- adsorbate-free Mo(110), C atom (in CF; bonded to F, and to 4 Mo of the surface) of reacted CF2 (split into CF (on Mo) and F (on Mo)), surface concentration Γ = 0.89 nm⁻²: RPBE ΔSCF on r²SCAN+rVV10 geometries (remark: its lab check passed, but had no case like this; other products may be lower) C 1s core-electron binding energy (CEBE) from EF on a scale anchored to one measured line 284.41 eV